{"formula": "cubic Al4ScTi", "sg": "F-43m", "xc": "DFT (r2SCAN)", "electron occupation of the 3d subshell per scandium atom": 1.9, "band center ε_3d − EF of occupied Sc states [eV]": -1.58, "electron occupation of the 3d subshell per titanium atom": 2.9, "band center ε_3d − EF of occupied Ti states [eV]": -1.12, "electron occupation of the 3p subshell per aluminum atom": 2.4, "band center ε_3p − EF of occupied Al states [eV]": -3.66}
{"formula": "tetragonal FeMnTaTi", "sg": "P4mm", "xc": "DFT (r2SCAN)", "net spin moment [μB/atom]": 0.0}
{"formula": "cubic In6O9PtSi2", "sg": "Fm-3m", "xc": "DFT (r2SCAN)", "bulk modulus [GPa]": 148}
{"formula": "Zr2Ti2GaC3", "sg": "P63/mmc", "xc": "DFT (r2SCAN)", "atomic volume [A^3/atom]": 14}